[r2SCANh] rutile tin dioxide, Ag_{Sn}, sublattice concentration 1/8: calculated gap between filled and empty levels = 0.000 eV
[HSE06] Sn₂Si₂Ge₃ (Cm), Ga_{Sn} (site 2 of 4), sublattice concentration 1/12: calculated gap between filled and empty levels = 0.000 eV